Relaxed structures from a DFT study of Pt on Si's site next to interstitial C in Si (Fd-3m)

They can include metastable forms and reference structures, such as a clean host or a free molecule. Learned potentials proposed many of the starting structures, and made any amorphous part.

A periodic cell (CPtSi215), relaxed in HSE06:
217
Lattice="16.3327 0 0 0 0 16.3327 0 -16.3327 0" pbc="T T T"
Si 0.619 -15.632 0.605
Si 3.386 -12.886 0.624
Si 11.564 -15.651 0.692
Si 6.116 -15.645 0.674
Si 8.84 -12.932 0.697
Si 14.272 -12.92 0.668
Si 0.673 -10.195 0.667
Si 6.114 -10.18 0.685
Si 11.555 -10.201 0.686
Si 3.4 -7.479 0.68
Si 8.834 -7.459 0.73
Si 14.286 -7.478 0.683
Si 0.681 -4.758 0.683
Si 6.117 -4.754 0.695
Si 11.563 -4.756 0.71
Si 3.394 -2.034 0.674
Si 8.839 -2.034 0.696
Si 14.278 -2.032 0.699
Si 1.945 -0.671 1.94
Si 15.629 -14.282 2.021
Si 4.738 -14.241 1.972
Si 12.913 -11.564 2.042
Si 2.034 -11.55 2.025
Si 7.475 -11.542 2.029
Si 15.645 -8.84 2.04
Si 2.042 -6.121 2.044
Si 15.633 -3.402 2.033
Si 10.201 -14.301 2.061
Si 4.765 -8.808 2.065
Si 10.195 -8.843 2.062
Si 7.475 -6.062 2.111
Si 12.921 -6.124 2.058
Si 4.75 -3.398 2.052
Si 10.194 -3.379 2.076
Si 7.465 -0.677 2.052
Si 12.896 -0.68 2.079
Si 3.238 -15.548 3.207
Si 8.833 -15.671 3.422
Si 14.279 -15.641 3.401
Si 0.639 -12.892 3.379
Si 6.096 -12.896 3.359
Si 11.556 -12.927 3.41
Si 3.393 -10.189 3.398
Si 8.829 -10.202 3.421
Si 14.263 -10.187 3.398
Si 0.673 -7.479 3.401
Si 11.54 -7.466 3.419
Si 3.387 -4.753 3.413
Si 14.283 -4.759 3.41
Si 0.643 -2.026 3.366
Si 6.053 -1.98 3.419
Si 6.113 -7.431 3.458
Si 8.813 -4.653 3.501
Si 11.518 -2.03 3.475
Si 4.485 -0.601 4.522
Si 1.988 -14.258 4.725
Si 7.467 -14.255 4.695
Si 1.988 -3.383 4.717
Si 12.924 -14.284 4.766
Si 4.751 -11.555 4.755
Si 10.183 -11.584 4.777
Si 15.623 -11.543 4.758
Si 2.037 -8.832 4.766
Si 7.475 -8.827 4.784
Si 12.903 -8.837 4.774
Si 4.751 -6.052 4.841
Si 10.178 -6.093 4.789
Si 15.647 -6.123 4.77
Si 12.925 -3.4 4.782
Si 15.638 -0.674 4.755
Si 7.391 -3.252 4.947
Si 10.133 -0.678 4.883
Si 5.814 -15.494 5.781
Si 3.379 -2.048 6.012
Si 11.579 -15.65 6.138
Si 0.671 -15.643 6.106
Si 8.822 -12.966 6.134
Si 3.357 -12.906 6.095
Si 14.281 -12.922 6.125
Si 0.667 -10.193 6.117
Si 6.117 -10.207 6.128
Si 11.547 -10.214 6.131
Si 3.394 -7.471 6.136
Si 14.291 -7.492 6.126
Si 0.69 -4.763 6.116
Si 11.59 -4.786 6.141
Si 14.298 -2.044 6.131
Si 8.827 -7.46 6.151
Si 6.058 -4.657 6.279
Si 8.867 -1.966 6.493
Si 6.429 -1.113 6.79
Si 2.049 -0.693 7.43
Si 10.14 -14.387 7.495
Si 4.699 -14.277 7.452
Si 15.649 -14.289 7.477
Si 2.023 -11.554 7.476
Si 7.477 -11.582 7.481
Si 12.901 -11.589 7.491
Si 4.765 -8.839 7.488
Si 10.197 -8.843 7.497
Si 15.666 -8.83 7.491
Si 7.462 -6.096 7.533
Si 12.947 -6.143 7.505
Si 2.116 -6.042 7.5
Si 15.666 -3.408 7.483
Pt 5.009 -2.929 7.501
Si 12.936 -0.692 7.496
Si 10.268 -3.485 7.577
C 7.891 -1.038 7.928
Si 3.625 -4.589 8.664
Si 8.792 -15.91 8.779
Si 3.445 -15.723 8.815
Si 14.303 -15.66 8.845
Si 0.704 -12.955 8.838
Si 6.129 -12.978 8.815
Si 11.526 -12.983 8.84
Si 3.411 -10.217 8.837
Si 8.844 -10.224 8.847
Si 14.305 -10.231 8.84
Si 0.729 -7.451 8.829
Si 0.714 -2.045 8.824
Si 6.127 -7.492 8.87
Si 11.6 -7.525 8.86
Si 8.902 -4.843 8.922
Si 14.318 -4.776 8.851
Si 11.613 -2.065 8.889
Si 6.652 -2.13 9.016
Si 7.496 -14.399 10.126
Si 4.763 -6.064 10.15
Si 2.131 -3.41 10.127
Si 4.902 -0.759 10.123
Si 2.084 -14.334 10.183
Si 12.934 -14.301 10.202
Si 4.775 -11.598 10.185
Si 10.206 -11.59 10.204
Si 15.675 -11.586 10.198
Si 7.492 -8.863 10.214
Si 12.958 -8.879 10.219
Si 2.061 -8.838 10.195
Si 15.683 -6.133 10.207
Si 12.971 -3.43 10.233
Si 10.243 -0.711 10.241
Si 15.676 -0.693 10.193
Si 10.264 -6.191 10.255
Si 7.697 -3.533 10.453
Si 8.84 -12.99 11.516
Si 3.426 -7.452 11.529
Si 0.74 -4.756 11.523
Si 3.474 -2.06 11.51
Si 0.703 -15.666 11.553
Si 6.146 -15.68 11.559
Si 11.585 -15.657 11.573
Si 3.415 -12.95 11.553
Si 14.298 -12.935 11.556
Si 0.694 -10.205 11.55
Si 6.128 -10.23 11.557
Si 11.574 -10.23 11.572
Si 8.858 -7.521 11.594
Si 14.313 -7.495 11.57
Si 6.133 -4.816 11.615
Si 11.602 -4.783 11.598
Si 14.322 -2.048 11.572
Si 8.972 -2.056 11.699
Si 4.778 -14.306 12.917
Si 10.208 -14.301 12.921
Si 15.662 -14.301 12.908
Si 2.052 -11.571 12.904
Si 7.493 -11.602 12.903
Si 12.938 -11.583 12.931
Si 15.668 -8.856 12.928
Si 4.774 -8.831 12.896
Si 2.059 -6.124 12.914
Si 12.957 -6.143 12.949
Si 4.784 -3.411 12.933
Si 15.695 -3.413 12.909
Si 2.086 -0.698 12.888
Si 7.507 -0.694 12.946
Si 12.937 -0.695 12.924
Si 10.22 -8.873 12.951
Si 7.504 -6.158 12.964
Si 10.291 -3.433 13.022
Si 3.409 -15.657 14.274
Si 8.853 -15.65 14.301
Si 14.279 -15.649 14.264
Si 0.677 -12.921 14.263
Si 6.128 -12.932 14.285
Si 11.562 -12.935 14.288
Si 3.404 -10.186 14.254
Si 8.842 -10.229 14.297
Si 14.292 -10.208 14.288
Si 0.69 -7.48 14.281
Si 6.128 -7.502 14.304
Si 11.571 -7.491 14.308
Si 3.41 -4.765 14.288
Si 8.858 -4.778 14.322
Si 14.318 -4.761 14.292
Si 0.704 -2.041 14.27
Si 6.134 -2.047 14.3
Si 11.616 -2.041 14.342
Si 2.034 -14.283 15.616
Si 12.922 -14.298 15.646
Si 15.651 -11.57 15.643
Si 4.765 -11.532 15.619
Si 2.047 -8.842 15.64
Si 2.047 -3.406 15.647
Si 4.763 -0.681 15.647
Si 15.62 -0.688 15.61
Si 7.488 -14.288 15.656
Si 10.204 -11.579 15.662
Si 12.932 -8.851 15.661
Si 7.491 -8.839 15.671
Si 4.769 -6.125 15.655
Si 10.21 -6.131 15.687
Si 15.663 -6.127 15.654
Si 7.49 -3.406 15.667
Si 12.954 -3.411 15.682
Si 10.21 -0.682 15.666

A periodic cell (CPtSi215, charge +1, net moment 1 μB), relaxed in HSE06:
217
Lattice="16.3327 0 0 0 0 16.3327 0 -16.3327 0" pbc="T T T"
Si 0.619 -15.636 0.608
Si 3.386 -12.891 0.628
Si 11.568 -15.653 0.691
Si 6.117 -15.646 0.671
Si 8.843 -12.936 0.694
Si 14.274 -12.922 0.669
Si 0.673 -10.197 0.668
Si 6.117 -10.182 0.682
Si 11.556 -10.202 0.684
Si 3.4 -7.48 0.678
Si 8.836 -7.456 0.726
Si 14.285 -7.48 0.682
Si 0.681 -4.76 0.681
Si 6.119 -4.757 0.688
Si 11.563 -4.756 0.706
Si 3.394 -2.037 0.669
Si 8.841 -2.035 0.69
Si 14.281 -2.035 0.701
Si 1.947 -0.679 1.94
Si 15.632 -14.284 2.022
Si 4.741 -14.248 1.975
Si 2.034 -11.553 2.026
Si 12.915 -11.565 2.04
Si 7.478 -11.547 2.026
Si 15.644 -8.842 2.039
Si 2.039 -6.125 2.04
Si 4.752 -3.401 2.043
Si 15.644 -3.407 2.042
Si 7.472 -0.675 2.045
Si 10.207 -14.303 2.057
Si 4.764 -8.814 2.059
Si 10.196 -8.843 2.057
Si 7.475 -6.06 2.108
Si 12.923 -6.124 2.054
Si 10.198 -3.375 2.072
Si 12.902 -0.681 2.08
Si 3.232 -15.554 3.207
Si 8.837 -15.67 3.418
Si 14.287 -15.645 3.403
Si 0.641 -12.896 3.379
Si 6.098 -12.899 3.359
Si 11.562 -12.93 3.408
Si 3.395 -10.192 3.395
Si 8.834 -10.206 3.414
Si 14.265 -10.189 3.398
Si 0.674 -7.482 3.4
Si 11.542 -7.467 3.414
Si 6.121 -7.444 3.446
Si 3.395 -4.761 3.405
Si 14.285 -4.761 3.409
Si 0.664 -2.029 3.384
Si 6.059 -1.985 3.402
Si 8.822 -4.653 3.494
Si 11.522 -2.03 3.474
Si 4.511 -0.594 4.514
Si 1.993 -14.26 4.727
Si 7.476 -14.256 4.693
Si 2.02 -3.405 4.745
Si 12.93 -14.287 4.764
Si 4.754 -11.557 4.752
Si 10.189 -11.584 4.771
Si 15.625 -11.546 4.758
Si 2.035 -8.838 4.762
Si 7.478 -8.836 4.778
Si 12.905 -8.837 4.771
Si 4.745 -6.079 4.822
Si 10.181 -6.093 4.786
Si 15.648 -6.126 4.767
Si 12.928 -3.401 4.779
Si 15.646 -0.681 4.761
Si 7.391 -3.244 4.942
Si 10.14 -0.672 4.878
Si 5.833 -15.505 5.787
Si 3.398 -2.014 6.029
Si 0.683 -15.65 6.105
Si 11.584 -15.648 6.138
Si 8.827 -12.961 6.129
Si 3.366 -12.91 6.093
Si 14.288 -12.928 6.125
Si 0.67 -10.199 6.117
Si 6.119 -10.211 6.125
Si 11.551 -10.215 6.127
Si 3.394 -7.482 6.135
Si 8.828 -7.466 6.139
Si 14.293 -7.494 6.126
Si 0.688 -4.769 6.123
Si 11.595 -4.788 6.137
Si 14.299 -2.046 6.132
Si 6.06 -4.682 6.24
Si 8.887 -1.951 6.506
Si 6.465 -1.15 6.748
Si 10.148 -14.374 7.488
Si 4.712 -14.278 7.452
Si 15.656 -14.296 7.481
Si 2.026 -11.561 7.475
Si 7.481 -11.581 7.479
Si 12.905 -11.591 7.49
Si 4.763 -8.849 7.485
Si 10.198 -8.845 7.494
Si 15.663 -8.838 7.489
Si 2.101 -6.068 7.498
Si 7.461 -6.109 7.529
Si 12.948 -6.144 7.503
Si 15.665 -3.409 7.484
Pt 5.018 -2.981 7.528
Si 2.058 -0.692 7.466
Si 12.937 -0.692 7.494
Si 10.275 -3.491 7.577
C 7.899 -1.013 7.933
Si 3.589 -4.611 8.671
Si 8.8 -15.879 8.778
Si 3.445 -15.697 8.828
Si 14.302 -15.661 8.846
Si 0.702 -12.952 8.84
Si 6.133 -12.972 8.816
Si 11.53 -12.978 8.841
Si 3.408 -10.221 8.838
Si 8.845 -10.223 8.844
Si 14.302 -10.231 8.841
Si 0.719 -7.464 8.836
Si 0.706 -2.051 8.834
Si 6.12 -7.499 8.863
Si 11.598 -7.524 8.856
Si 8.902 -4.85 8.905
Si 14.316 -4.778 8.851
Si 11.613 -2.062 8.888
Si 6.647 -2.012 9.031
Si 7.498 -14.385 10.132
Si 2.122 -3.41 10.139
Si 4.887 -0.72 10.148
Si 2.076 -14.322 10.194
Si 12.933 -14.301 10.201
Si 4.774 -11.598 10.185
Si 10.208 -11.586 10.203
Si 15.67 -11.587 10.199
Si 7.492 -8.864 10.212
Si 12.955 -8.877 10.217
Si 2.055 -8.848 10.196
Si 4.76 -6.08 10.153
Si 15.68 -6.134 10.209
Si 12.969 -3.43 10.231
Si 10.24 -0.703 10.232
Si 15.672 -0.691 10.198
Si 10.261 -6.193 10.252
Si 7.652 -3.551 10.395
Si 8.844 -12.981 11.521
Si 3.415 -7.461 11.531
Si 0.733 -4.76 11.529
Si 3.471 -2.058 11.515
Si 0.701 -15.665 11.556
Si 6.153 -15.657 11.577
Si 11.583 -15.657 11.572
Si 3.414 -12.942 11.558
Si 14.296 -12.937 11.557
Si 0.688 -10.208 11.554
Si 6.126 -10.229 11.556
Si 11.574 -10.228 11.572
Si 8.856 -7.521 11.591
Si 14.309 -7.494 11.57
Si 6.118 -4.817 11.61
Si 11.597 -4.783 11.591
Si 14.319 -2.049 11.573
Si 8.937 -2.051 11.658
Si 4.773 -14.295 12.926
Si 10.209 -14.3 12.921
Si 15.659 -14.301 12.911
Si 2.048 -11.57 12.91
Si 7.493 -11.597 12.905
Si 12.937 -11.582 12.931
Si 10.219 -8.872 12.95
Si 15.663 -8.855 12.929
Si 4.772 -8.834 12.896
Si 2.055 -6.127 12.916
Si 12.952 -6.141 12.948
Si 4.78 -3.409 12.935
Si 15.691 -3.413 12.911
Si 2.083 -0.695 12.891
Si 7.504 -0.693 12.945
Si 12.935 -0.694 12.922
Si 7.502 -6.157 12.957
Si 10.266 -3.434 12.994
Si 3.408 -15.656 14.276
Si 8.856 -15.651 14.298
Si 14.277 -15.651 14.266
Si 0.676 -12.924 14.266
Si 6.13 -12.927 14.288
Si 11.563 -12.935 14.288
Si 3.402 -10.187 14.257
Si 8.842 -10.226 14.298
Si 14.291 -10.209 14.288
Si 0.687 -7.482 14.282
Si 6.125 -7.502 14.299
Si 11.57 -7.49 14.306
Si 3.407 -4.768 14.286
Si 8.853 -4.777 14.314
Si 14.314 -4.762 14.291
Si 0.702 -2.042 14.271
Si 6.133 -2.047 14.299
Si 11.601 -2.042 14.326
Si 2.033 -14.286 15.62
Si 12.923 -14.298 15.646
Si 15.65 -11.57 15.644
Si 4.764 -11.534 15.623
Si 2.045 -8.842 15.641
Si 2.045 -3.408 15.645
Si 4.763 -0.681 15.645
Si 15.619 -0.69 15.611
Si 7.489 -14.289 15.652
Si 10.205 -11.58 15.661
Si 12.931 -8.852 15.659
Si 7.49 -8.836 15.669
Si 4.768 -6.126 15.652
Si 10.21 -6.128 15.681
Si 15.659 -6.127 15.654
Si 7.49 -3.405 15.664
Si 12.948 -3.41 15.676
Si 10.212 -0.681 15.663

A periodic cell (CPtSi215), relaxed in HSE06:
217
Lattice="16.3327 0 0 0 0 16.3327 0 -16.3327 0" pbc="T T T"
Si 8.852 -7.452 0.633
Si 6.16 -4.759 0.633
Si 6.123 -15.651 0.675
Si 0.734 -15.642 0.74
Si 11.571 -15.617 0.718
Si 3.406 -12.924 0.676
Si 8.849 -12.922 0.682
Si 14.302 -12.878 0.74
Si 0.687 -10.206 0.676
Si 6.129 -10.197 0.674
Si 11.569 -10.207 0.669
Si 3.414 -7.482 0.674
Si 14.293 -7.489 0.675
Si 0.689 -4.762 0.682
Si 11.548 -4.798 0.705
Si 8.814 -2.063 0.704
Si 3.404 -2.042 0.669
Si 14.328 -2.041 0.718
Si 4.765 -14.288 2.038
Si 2.045 -11.567 2.042
Si 7.487 -11.558 2.038
Si 4.768 -8.843 2.041
Si 10.207 -8.826 2.007
Si 15.656 -8.846 2.038
Si 2.054 -6.124 2.038
Si 7.489 -6.122 2.018
Si 4.785 -3.404 2.007
Si 10.206 -3.405 2.049
Si 10.194 -14.272 2.071
Si 15.665 -14.279 2.059
Si 12.926 -11.536 2.069
Si 12.933 -6.143 2.052
Si 15.673 -3.417 2.071
Si 2.075 -0.685 2.069
Si 7.468 -0.678 2.052
Si 12.931 -0.681 2.05
Si 8.835 -15.65 3.409
Si 3.416 -15.648 3.413
Si 14.297 -15.647 3.404
Si 0.689 -12.922 3.416
Si 6.125 -12.923 3.397
Si 11.569 -12.908 3.42
Si 3.406 -10.206 3.402
Si 8.849 -10.185 3.386
Si 14.296 -10.196 3.413
Si 0.688 -7.486 3.397
Si 6.133 -7.479 3.395
Si 11.566 -7.499 3.4
Si 3.426 -4.762 3.386
Si 8.84 -4.771 3.395
Si 14.294 -4.776 3.409
Si 0.703 -2.043 3.42
Si 6.112 -2.045 3.4
Si 11.568 -2.043 3.405
Si 2.049 -14.29 4.769
Si 7.474 -14.287 4.765
Si 12.931 -14.286 4.762
Si 4.764 -11.568 4.764
Si 15.655 -11.563 4.769
Si 10.2 -11.542 4.768
Si 12.926 -8.857 4.762
Si 2.043 -8.848 4.764
Si 7.489 -8.839 4.762
Si 4.773 -6.123 4.762
Si 10.201 -6.134 4.752
Si 15.657 -6.137 4.765
Si 2.07 -3.411 4.768
Si 7.478 -3.41 4.753
Si 12.929 -3.41 4.759
Si 4.754 -0.686 4.762
Si 10.201 -0.682 4.759
Si 15.658 -0.68 4.762
Si 0.686 -15.653 6.125
Si 11.564 -15.65 6.112
Si 6.094 -15.65 6.107
Si 3.404 -12.928 6.131
Si 8.838 -12.916 6.115
Si 14.291 -12.926 6.125
Si 0.683 -10.207 6.131
Si 6.126 -10.204 6.121
Si 11.565 -10.192 6.142
Si 3.407 -7.485 6.121
Si 8.847 -7.482 6.133
Si 14.294 -7.517 6.107
Si 0.695 -4.773 6.115
Si 6.129 -4.764 6.133
Si 11.562 -4.776 6.108
Si 3.42 -2.047 6.142
Si 8.835 -2.049 6.108
Si 14.294 -2.047 6.112
Si 12.919 -6.171 7.438
Si 7.44 -0.692 7.438
Si 4.755 -14.293 7.495
Si 10.199 -14.286 7.464
Si 15.654 -14.29 7.48
Si 2.04 -11.571 7.492
Si 7.481 -11.565 7.488
Si 12.925 -11.568 7.485
Si 15.651 -8.856 7.495
Si 4.765 -8.847 7.485
Si 10.204 -8.827 7.514
Si 2.047 -6.13 7.488
Si 7.491 -6.121 7.497
Si 4.784 -3.407 7.514
Si 10.197 -3.414 7.465
Si 15.658 -3.412 7.464
Si 2.044 -0.687 7.485
Si 12.925 -0.686 7.463
Si 14.286 -15.659 8.821
Si 8.773 -15.648 8.756
Si 11.561 -12.932 8.837
Si 3.403 -10.209 8.848
Si 6.125 -7.486 8.848
Si 14.296 -4.839 8.756
Si 11.559 -2.052 8.808
Si 0.679 -2.05 8.837
Si 3.394 -15.657 8.856
Si 0.677 -12.935 8.853
Si 6.119 -12.927 8.851
Si 8.844 -10.208 8.854
Si 14.287 -10.217 8.856
Si 0.685 -7.493 8.851
Si 11.57 -7.457 8.88
Si 3.403 -4.767 8.854
Si 8.853 -4.758 8.863
Si 6.155 -2.042 8.88
Si 12.927 -3.505 10.08
Si 10.106 -0.684 10.08
Si 2.021 -14.306 10.222
Si 7.486 -14.295 10.195
Si 12.922 -14.306 10.18
Si 4.755 -11.571 10.213
Si 10.207 -11.575 10.209
Si 15.638 -11.59 10.222
Si 2.041 -8.856 10.213
Si 7.485 -8.844 10.212
Si 12.926 -8.847 10.213
Si 4.767 -6.127 10.212
Si 15.649 -6.125 10.195
Si 2.037 -3.404 10.209
Si 4.764 -0.685 10.213
Si 15.638 -0.689 10.18
Si 10.214 -6.072 10.271
Si 7.54 -3.397 10.271
Si 11.442 -15.664 11.398
Si 14.28 -2.169 11.398
Si 0.645 -15.672 11.579
Si 6.136 -15.66 11.56
Si 14.272 -12.966 11.579
Si 3.394 -12.94 11.573
Si 8.858 -12.948 11.571
Si 0.671 -10.218 11.573
Si 6.125 -10.209 11.569
Si 11.567 -10.213 11.571
Si 3.402 -7.487 11.569
Si 8.846 -7.476 11.572
Si 14.284 -7.475 11.559
Si 0.663 -4.753 11.571
Si 6.135 -4.765 11.572
Si 11.559 -4.653 11.637
Si 8.958 -2.053 11.637
Si 3.399 -2.044 11.571
Si 12.459 -1.153 12.421
Si 4.771 -14.298 12.931
Si 10.232 -14.321 12.919
Si 2.024 -11.587 12.943
Si 7.491 -11.575 12.922
Si 12.929 -11.578 12.929
Si 4.778 -8.833 12.931
Si 10.209 -8.843 12.926
Si 15.646 -8.841 12.931
Si 2.036 -6.12 12.922
Si 7.546 -6.065 12.941
Si 12.919 -6.102 12.932
Si 4.768 -3.402 12.926
Si 15.623 -3.379 12.919
Si 2.033 -0.683 12.929
Si 7.51 -0.692 12.932
Si 15.583 -14.361 12.963
Pt 10.602 -3.009 13.101
C 13.067 -0.545 14.019
Si 9.021 -4.59 14.102
Si 3.4 -15.653 14.287
Si 8.834 -15.633 14.281
Si 0.645 -12.967 14.293
Si 11.586 -12.95 14.293
Si 6.123 -12.924 14.289
Si 3.405 -10.207 14.286
Si 8.85 -10.21 14.285
Si 14.291 -10.212 14.287
Si 0.687 -7.489 14.289
Si 6.157 -7.454 14.28
Si 11.571 -7.477 14.284
Si 3.402 -4.761 14.285
Si 14.312 -4.777 14.281
Si 0.661 -2.025 14.293
Si 6.134 -2.041 14.285
Si 14.284 -15.66 14.486
Si 11.92 -1.692 14.684
Si 10.212 -11.579 15.638
Si 7.491 -8.839 15.64
Si 12.932 -8.845 15.643
Si 4.772 -6.121 15.64
Si 10.205 -6.068 15.583
Si 2.033 -3.399 15.638
Si 7.543 -3.407 15.583
Si 4.766 -0.68 15.643
Si 2.044 -14.292 15.657
Si 7.482 -14.278 15.656
Si 12.946 -14.223 15.736
Si 4.766 -11.561 15.65
Si 15.652 -11.567 15.657
Si 2.05 -8.845 15.65
Si 15.666 -6.129 15.656
Si 12.986 -3.504 15.731
Si 15.721 -0.666 15.736
Si 10.108 -0.626 15.73

A periodic cell (CPtSi215, charge -1, net moment 1 μB), relaxed in HSE06:
217
Lattice="16.3327 0 0 0 0 16.3327 0 -16.3327 0" pbc="T T T"
Si 0.621 -15.635 0.608
Si 3.388 -12.888 0.625
Si 11.562 -15.654 0.695
Si 6.119 -15.65 0.679
Si 8.84 -12.938 0.698
Si 14.273 -12.924 0.668
Si 0.675 -10.195 0.666
Si 6.116 -10.181 0.685
Si 11.557 -10.205 0.684
Si 3.402 -7.478 0.679
Si 8.836 -7.472 0.716
Si 14.29 -7.479 0.681
Si 0.686 -4.757 0.683
Si 6.122 -4.757 0.697
Si 11.568 -4.757 0.702
Si 3.401 -2.037 0.679
Si 8.84 -2.04 0.699
Si 14.277 -2.034 0.698
Si 1.949 -0.673 1.943
Si 15.629 -14.286 2.024
Si 4.738 -14.243 1.974
Si 2.034 -11.552 2.026
Si 12.914 -11.568 2.042
Si 7.474 -11.548 2.029
Si 15.648 -8.84 2.039
Si 2.049 -6.117 2.047
Si 15.636 -3.401 2.033
Si 10.197 -14.307 2.066
Si 4.767 -8.81 2.063
Si 10.198 -8.848 2.058
Si 7.486 -6.08 2.094
Si 12.925 -6.126 2.054
Si 4.764 -3.394 2.061
Si 10.198 -3.394 2.07
Si 7.464 -0.687 2.059
Si 12.893 -0.686 2.082
Si 3.245 -15.555 3.214
Si 8.83 -15.679 3.43
Si 14.278 -15.647 3.404
Si 0.641 -12.897 3.38
Si 6.097 -12.901 3.364
Si 11.557 -12.932 3.411
Si 3.394 -10.189 3.396
Si 8.832 -10.208 3.417
Si 14.268 -10.192 3.396
Si 0.677 -7.477 3.4
Si 11.549 -7.473 3.416
Si 3.399 -4.754 3.42
Si 14.285 -4.76 3.408
Si 0.649 -2.029 3.371
Si 6.075 -1.995 3.446
Si 6.117 -7.437 3.45
Si 8.816 -4.677 3.481
Si 11.51 -2.036 3.477
Si 4.495 -0.602 4.531
Si 1.99 -14.259 4.727
Si 7.456 -14.268 4.705
Si 2.003 -3.378 4.724
Si 12.921 -14.291 4.769
Si 4.749 -11.555 4.756
Si 10.183 -11.589 4.777
Si 15.624 -11.546 4.758
Si 2.04 -8.83 4.766
Si 7.479 -8.832 4.779
Si 12.909 -8.844 4.771
Si 4.773 -6.056 4.84
Si 10.186 -6.103 4.776
Si 15.651 -6.121 4.77
Si 12.924 -3.403 4.78
Si 15.642 -0.674 4.758
Si 7.429 -3.283 4.943
Si 10.121 -0.694 4.893
Si 5.795 -15.483 5.807
Si 3.373 -2.027 6.029
Si 11.57 -15.658 6.137
Si 0.664 -15.633 6.112
Si 8.818 -12.972 6.133
Si 3.346 -12.894 6.099
Si 14.276 -12.921 6.124
Si 0.663 -10.187 6.115
Si 6.118 -10.207 6.127
Si 11.548 -10.217 6.129
Si 3.401 -7.466 6.13
Si 8.834 -7.467 6.144
Si 14.29 -7.49 6.124
Si 0.697 -4.761 6.114
Si 11.585 -4.786 6.138
Si 14.297 -2.045 6.13
Si 6.063 -4.655 6.284
Si 8.828 -1.988 6.48
Si 6.374 -1.109 6.796
Si 2.044 -0.68 7.427
Si 10.129 -14.396 7.498
Si 4.684 -14.256 7.457
Si 15.643 -14.281 7.478
Si 7.476 -11.584 7.481
Si 12.897 -11.591 7.491
Si 2.014 -11.544 7.476
Si 4.767 -8.836 7.487
Si 10.2 -8.846 7.492
Si 15.663 -8.826 7.49
Si 7.472 -6.102 7.515
Si 12.945 -6.14 7.5
Si 2.125 -6.039 7.5
Si 15.671 -3.405 7.482
Pt 5.008 -2.933 7.482
Si 12.934 -0.693 7.496
Si 10.268 -3.473 7.568
C 7.87 -1.042 7.919
Si 3.63 -4.571 8.654
Si 8.771 -15.925 8.772
Si 3.454 -15.726 8.819
Si 14.302 -15.66 8.844
Si 0.704 -12.953 8.84
Si 6.124 -12.973 8.819
Si 11.521 -12.988 8.837
Si 3.411 -10.213 8.836
Si 8.845 -10.224 8.845
Si 14.305 -10.232 8.838
Si 0.732 -7.447 8.825
Si 14.319 -4.775 8.848
Si 0.718 -2.041 8.824
Si 6.134 -7.487 8.863
Si 11.601 -7.525 8.857
Si 8.907 -4.844 8.908
Si 11.614 -2.069 8.89
Si 6.624 -2.094 9.026
Si 7.489 -14.402 10.127
Si 4.762 -6.058 10.138
Si 2.139 -3.412 10.122
Si 4.927 -0.74 10.14
Si 2.088 -14.335 10.181
Si 12.93 -14.304 10.2
Si 4.774 -11.594 10.187
Si 10.205 -11.593 10.202
Si 15.674 -11.586 10.198
Si 7.492 -8.861 10.211
Si 12.959 -8.878 10.216
Si 2.061 -8.835 10.193
Si 10.264 -6.188 10.248
Si 15.687 -6.129 10.205
Si 12.974 -3.428 10.233
Si 10.234 -0.716 10.234
Si 15.678 -0.693 10.192
Si 7.682 -3.535 10.419
Si 8.837 -12.993 11.512
Si 0.694 -10.202 11.549
Si 3.43 -7.448 11.523
Si 0.743 -4.748 11.52
Si 3.48 -2.052 11.503
Si 0.705 -15.663 11.552
Si 6.138 -15.661 11.579
Si 11.577 -15.662 11.568
Si 3.414 -12.946 11.554
Si 14.296 -12.937 11.554
Si 6.129 -10.227 11.558
Si 11.575 -10.231 11.568
Si 8.86 -7.519 11.59
Si 14.316 -7.492 11.566
Si 6.136 -4.817 11.606
Si 11.602 -4.783 11.595
Si 14.324 -2.047 11.573
Si 8.957 -2.066 11.682
Si 4.778 -14.289 12.931
Si 10.206 -14.304 12.919
Si 15.661 -14.301 12.908
Si 2.05 -11.569 12.904
Si 7.493 -11.605 12.9
Si 12.937 -11.584 12.93
Si 10.221 -8.873 12.946
Si 15.668 -8.854 12.927
Si 4.774 -8.828 12.895
Si 2.061 -6.121 12.909
Si 12.959 -6.141 12.946
Si 4.786 -3.409 12.926
Si 15.699 -3.411 12.91
Si 2.091 -0.697 12.886
Si 7.507 -0.693 12.942
Si 12.934 -0.696 12.921
Si 7.503 -6.157 12.96
Si 10.284 -3.431 13.013
Si 3.411 -15.655 14.276
Si 8.853 -15.656 14.3
Si 14.278 -15.651 14.263
Si 0.677 -12.922 14.263
Si 6.129 -12.924 14.294
Si 11.561 -12.939 14.286
Si 3.405 -10.184 14.253
Si 8.844 -10.235 14.29
Si 14.293 -10.209 14.285
Si 0.694 -7.478 14.278
Si 6.13 -7.503 14.303
Si 11.575 -7.492 14.304
Si 3.414 -4.764 14.284
Si 8.858 -4.779 14.318
Si 14.322 -4.761 14.288
Si 0.709 -2.04 14.271
Si 6.136 -2.048 14.297
Si 11.612 -2.044 14.338
Si 2.033 -14.285 15.618
Si 12.921 -14.301 15.647
Si 15.651 -11.571 15.643
Si 4.765 -11.528 15.624
Si 2.049 -8.84 15.639
Si 2.053 -3.405 15.648
Si 4.765 -0.683 15.648
Si 15.621 -0.689 15.61
Si 7.488 -14.292 15.657
Si 10.204 -11.584 15.661
Si 12.934 -8.853 15.659
Si 7.493 -8.848 15.662
Si 4.773 -6.123 15.655
Si 10.213 -6.134 15.681
Si 15.667 -6.126 15.653
Si 7.491 -3.408 15.667
Si 12.957 -3.413 15.676
Si 10.21 -0.686 15.668
